## delta-YH2 (space group Fm-3m)
the RPA on a second structure type (on r2SCAN's orbitals) results
RPA relative energy of the rutile structure: 297 meV atom⁻¹
absolute value of the energy difference ΔE with respect to the rutile-type polymorph in the random-phase approximation: 297 meV atom⁻¹

## cubic SrF<sub>2</sub> (space group Fm-3m, cubic)
the RPA on a second structure type (on r2SCAN's orbitals) results
RPA relative energy of the rutile structure: 132 meV atom⁻¹
absolute value of the energy difference ΔE with respect to the rutile-type polymorph in the random-phase approximation: 132 meV atom⁻¹

## SrH<sub>2</sub> (space group Fm-3m, cubic)
the RPA on a second structure type (on r2SCAN's orbitals) results
RPA relative energy of the rutile structure: 116 meV atom⁻¹
absolute value of the energy difference ΔE with respect to the rutile-type polymorph in the random-phase approximation: 116 meV atom⁻¹

## PoO2 (space group Fm-3m)
the RPA on a second structure type (on r2SCAN's orbitals) results
RPA relative energy of the rutile structure: 48 meV atom⁻¹
absolute value of the energy difference ΔE with respect to the rutile-type polymorph in the random-phase approximation: 48 meV atom⁻¹